Computed values

r²SCAN gives AlCrHf in Amm2, no. 38 a distance between nearest chromium atoms of 2.48 Å, a distance between the nearest chromium and aluminum atoms of 2.55 Å and a distance between the nearest hafnium and chromium atoms of 2.96 Å.
r²SCAN predicts that scheelite-type BiLiMo2O8 in I-4, no. 82 has a distance between the nearest molybdenum and oxygen atoms of 1.78 Å, a distance between the nearest lithium and oxygen atoms of 2.42 Å and a distance between the nearest bismuth and oxygen atoms of 2.43 Å.
r²SCAN gives Zr3Ru2IrGa3 in P-62m a distance between the nearest iridium and gallium atoms of 2.57 Å, a distance between the nearest ruthenium and gallium atoms of 2.67 Å and a distance between the nearest zirconium and ruthenium atoms of 2.78 Å.
r2SCAN+rVV10 gives C16H18N2O3 in P21, no. 4 a distance between the nearest hydrogen and oxygen atoms of 0.97 Å, a distance between the nearest hydrogen and nitrogen atoms of 1.01 Å, a distance between the nearest carbon and hydrogen atoms of 1.08 Å, a distance between the nearest carbon and oxygen atoms of 1.25 Å and a distance between nearest carbon atoms of 1.38 Å.
r²SCAN predicts that Ag2CaMg10 in Fmmm, no. 69 has a distance between the nearest magnesium and silver atoms of 2.86 Å, a distance between nearest magnesium atoms of 2.89 Å and a distance between the nearest calcium and magnesium atoms of 3.51 Å.
r²SCAN predicts that HfMn in Pm-3m, no. 221 has a distance between the nearest hafnium and manganese atoms of 2.85 Å.
r²SCAN gives Si2Y2Zn in P4/mbm, no. 127 a distance between nearest silicon atoms of 2.36 Å, a distance between the nearest zinc and silicon atoms of 2.74 Å and a distance between the nearest yttrium and silicon atoms of 2.90 Å.
r²SCAN gives Eu3Ga4Ge6 in C2/m, no. 12 a distance between nearest germanium atoms of 2.49 Å, a distance between the nearest gallium and germanium atoms of 2.51 Å, a distance between the nearest europium and germanium atoms of 2.99 Å and a distance between the nearest europium and gallium atoms of 3.05 Å.
r²SCAN predicts that BiK2NpO6 in Fm-3m, no. 225 has a distance between the nearest neptunium and oxygen atoms of 2.02 Å, a distance between the nearest bismuth and oxygen atoms of 2.31 Å and a distance between the nearest potassium and oxygen atoms of 3.06 Å.
r²SCAN gives MgScY in Cmcm, no. 63 a distance between the nearest scandium and magnesium atoms of 3.16 Å and a distance between the nearest yttrium and magnesium atoms of 3.27 Å.
r²SCAN gives Ba2Ga2Mg3 in C2/m, no. 12 a distance between the nearest magnesium and gallium atoms of 2.84 Å and a distance between the nearest barium and gallium atoms of 3.54 Å.
r²SCAN predicts that V16SiC4 in C2/m has a distance between the nearest vanadium and carbon atoms of 2.05 Å and a distance between the nearest vanadium and silicon atoms of 2.55 Å.
r2SCAN+U+rVV10 gives Br8Cu2LiRb3 in C2/m, no. 12 a distance between the nearest copper and bromine atoms of 2.31 Å, a distance between the nearest lithium and bromine atoms of 2.56 Å and a distance between the nearest rubidium and bromine atoms of 3.32 Å.
r²SCAN predicts that FeZr3 in C2/m, no. 12 has a distance between the nearest zirconium and iron atoms of 2.61 Å.
r2SCAN+rVV10 predicts that As4LaSr2Zn2 in C2/m, no. 12 has a distance between the nearest zinc and arsenic atoms of 2.55 Å, a distance between the nearest lanthanum and arsenic atoms of 3.02 Å and a distance between the nearest strontium and arsenic atoms of 3.18 Å.
r²SCAN predicts that Al9Mg2Ni3 in C2/c, no. 15 has a distance between the nearest nickel and aluminum atoms of 2.40 Å and a distance between the nearest magnesium and aluminum atoms of 2.84 Å.
r²SCAN predicts that Hf2Fe5GaB2 in Pbam has a distance between the nearest iron and boron atoms of 2.15 Å, a distance between the nearest iron and gallium atoms of 2.52 Å and a distance between the nearest hafnium and boron atoms of 2.53 Å.
r²SCAN predicts that K2Y2Sb2S9 in Pba2 has a distance between nearest sulfur atoms of 2.12 Å, a distance between the nearest antimony and sulfur atoms of 2.48 Å, a distance between the nearest yttrium and sulfur atoms of 2.76 Å and a distance between the nearest potassium and sulfur atoms of 3.20 Å.
r²SCAN predicts that CeP2Y in R-3m, no. 166 has a distance between the nearest yttrium and phosphorus atoms of 2.87 Å and a distance between the nearest cerium and phosphorus atoms of 2.93 Å.
r2SCAN+rVV10 gives C22H18N4O2 in P-1, no. 2 a distance between the nearest hydrogen and oxygen atoms of 1.00 Å, a distance between the nearest carbon and hydrogen atoms of 1.08 Å, a distance between the nearest carbon and nitrogen atoms of 1.31 Å and a distance between the nearest carbon and oxygen atoms of 1.36 Å.
r²SCAN predicts that Ag2F8GeK in P-1, no. 2 has a distance between the nearest germanium and fluorine atoms of 1.79 Å, a distance between the nearest silver and fluorine atoms of 2.17 Å and a distance between the nearest potassium and fluorine atoms of 2.64 Å.
r²SCAN gives Fe3GeNb2 in P63/mmc, no. 194 a distance between nearest iron atoms of 2.36 Å, a distance between the nearest iron and germanium atoms of 2.50 Å and a distance between the nearest niobium and germanium atoms of 2.85 Å.
r²SCAN gives CaCs2O6Pu in Fm-3m, no. 225 a distance between the nearest plutonium and oxygen atoms of 1.98 Å, a distance between the nearest calcium and oxygen atoms of 2.44 Å and a distance between the nearest cesium and oxygen atoms of 3.13 Å.
r2SCAN+rVV10 predicts that AsCdClSe2 in C2/m, no. 12 has a distance between the nearest arsenic and selenium atoms of 2.42 Å, a distance between the nearest cadmium and chlorine atoms of 2.61 Å and a distance between the nearest cadmium and selenium atoms of 2.72 Å.
r²SCAN predicts that Ge3In2O12Sr3 garnet has a distance between the nearest germanium and oxygen atoms of 1.77 Å, a distance between the nearest indium and oxygen atoms of 2.17 Å and a distance between the nearest strontium and oxygen atoms of 2.52 Å.
r2SCAN+rVV10 predicts that Ag2Cl6KY in R3, no. 146 has a distance between the nearest yttrium and chlorine atoms of 2.65 Å, a distance between the nearest silver and chlorine atoms of 2.69 Å and a distance between the nearest potassium and chlorine atoms of 3.00 Å.
r²SCAN predicts that NiSb4SnZr10 in I422, no. 97 has a distance between the nearest nickel and tin atoms of 2.77 Å, a distance between nearest zirconium atoms of 2.77 Å, a distance between the nearest zirconium and nickel atoms of 2.88 Å and a distance between the nearest zirconium and antimony atoms of 2.92 Å.
r²SCAN gives Ga3Ni12Zn in P4/mmm, no. 123 a distance between the nearest nickel and gallium atoms of 2.49 Å, a distance between nearest nickel atoms of 2.50 Å and a distance between the nearest nickel and zinc atoms of 2.50 Å.
r²SCAN gives Pd4Ti3Zn2 in C2/m, no. 12 a distance between nearest zinc atoms of 2.58 Å, a distance between the nearest titanium and palladium atoms of 2.61 Å and a distance between the nearest palladium and zinc atoms of 2.62 Å.
r2SCAN+U predicts that Ca2CrF8 in P-1, no. 2 has a distance between the nearest chromium and fluorine atoms of 1.77 Å and a distance between the nearest calcium and fluorine atoms of 2.23 Å.
r²SCAN predicts that Ag4Al5Ca2 in Immm, no. 71 has a distance between the nearest silver and aluminum atoms of 2.66 Å and a distance between the nearest calcium and silver atoms of 3.10 Å.
r²SCAN predicts that MgSnZn in P63mc, no. 186 has a distance between the nearest zinc and tin atoms of 2.72 Å and a distance between the nearest magnesium and zinc atoms of 2.81 Å.